Simulation summary

1. monoclinic HfO2 (P21/c), Sn on Hf's site next to interstitial Cu, charge +2, spin 1/2, about C1 symmetry, nucleus: Cu with 4 O at 1.90 to 1.93 Å, 1 Sn at 2.53 Å and 1 Hf at 2.56 Å, part of the defect and with the most spin: HSE06 hybrid DFT (remark: not checked against measurements) quadrupole coupling eQVzz/h of ⁶³Cu 23.1 MHz, field-gradient asymmetry η 0.11